Task: estimate the HSE06 result for MoWPt4Si6 (Pm) (-3% biaxial strain in the (001) plane).
Answer: density of states within about 0.4 eV of the Fermi level 0.161 states/eV per atom

Q: What does vdW-DF-cx give for Sn4Zn2S3Se3 (C2/m)?
A: The density of states within about 0.4 eV of the Fermi level is 0.098 states/eV per atom.

Q: What does optB86b-vdW give for BaSrCo4P8 (P4/mmm) (+2% biaxial strain in the (001) plane)?
A: The density of states within about 0.4 eV of the Fermi level is 0.571 states/eV per atom and the mean in-plane stress, positive in tension is 3.875 GPa.

Task: estimate the HSE06 result for Nb2W2CN2 (C2) (C2 order).
Answer: density of states within about 0.4 eV of the Fermi level 0.258 states/eV per atom

Q: What does GGA-PBEsol give for Cd4Cu2S5O (C2/m) (at 2.5 GPa)?
A: The density of states within about 0.4 eV of the Fermi level is 0.258 states/eV per atom.

Q: What does PBEsol+SOC give for Fe5Pb (P4/mmm) (spins alternating (110) planes)?
A: The density of states within about 0.4 eV of the Fermi level is 1.401 states/eV per atom, the largest spin moment on one atom is 2.085 μB, the largest orbital moment on one atom, in size is 0.091 μB and the energy relative to the ferromagnetic start is 173.2 meV per Fe atom.

Q: What does mBEEF give for HfZr2Pd4As4 (Pm) (+2.25% uniaxial strain along [001], other dimensions held) (remark: doubtful: the average over energy may be far from the value at the Fermi level itself, and can even change the other way)?
A: The density of states within about 0.4 eV of the Fermi level is 0.214 states/eV per atom.

Q: What does r²SCAN give for Ca5Au2 (C2/c) (-2.4% uniaxial strain along [010])?
A: The density of states within about 0.4 eV of the Fermi level is 0.788 states/eV per atom, the energy relative to the unstrained cell is 1.756 meV/atom and the uniaxial stress, positive in tension is -0.685 GPa.

Q: What does LDA (VWN) give for Nb15Sn (Pm-3m)?
A: The density of states within about 0.4 eV of the Fermi level is 1.168 states/eV per atom.

Task: estimate the AM05 result for W2O5 (C2/c) (-1% biaxial strain in the (001) plane).
Answer: density of states within about 0.4 eV of the Fermi level 0.302 states/eV per atom, energy relative to the unstrained cell 2.365 meV/atom and mean in-plane stress, positive in tension -3.261 GPa

Task: estimate the GGA-PBEsol result for HfCoSi (Pnma) (-1.2% biaxial strain in the (001) plane).
Answer: density of states within about 0.4 eV of the Fermi level 0.683 states/eV per atom, energy relative to the unstrained cell 4.051 meV/atom and mean in-plane stress, positive in tension -3.743 GPa

Q: What does r2SCAN+rVV10 give for MnCoNi2 (Pmmm) (-1.5% biaxial strain in the (001) plane)?
A: The density of states within about 0.4 eV of the Fermi level is 0.882 states/eV per atom and the largest spin moment on one atom is 3.434 μB.